Calculated properties

PET-OMat-S+D3(BJ) (machine-learned potential) run on ReSTe (space group F-43m, cubic), [001]–[110] shear strain: +3% finished: strain energy = 3.693 meV atom⁻¹, shear stress τ = 1.874 GPa
DFT (LDA) run on wurtzite AlAs (space group P6_3mc, hexagonal), under uniaxial strain of +0.75% in the [1-100] direction finished: strain energy = 0.403 meV atom⁻¹, σ_uniaxial (tensile > 0) = 0.817 GPa
PET-OMat-S (machine-learned potential) run on B6La (space group Pm-3m, cubic), [110]–[001] shear strain: +1.5% finished: strain energy = 0.534 meV atom⁻¹, shear stress τ = 1.161 GPa
PET-OMat-S (machine-learned potential) run on N3Sc2Y (space group I4/mmm, tetragonal), +2.4% biaxial (001) strain at constant perpendicular cell length finished: strain energy = 17.86 meV atom⁻¹, average in-plane stress (σxx + σyy)/2 (tensile > 0) = 8.824 GPa